DFT results

formula & space group & case & theory & result \\
\hline
ScZn3AlO6 & R3m & at 3 GPa & HSE06 hybrid DFT & calculated bandgap energy 3.93 eV \\
ReWSe4 & #164 & at 6 GPa & rev-vdW-DF2 & mean atomic volume 18.5 A^3/atom \\
TlPbIBr2 & #36 & - & AM05 & E_form -0.97 eV atom⁻¹ \\
CaIrPb2 & #63 & -1% biaxial strain in the (001) plane & HSEsol & mean atomic volume 23.2 A^3/atom \\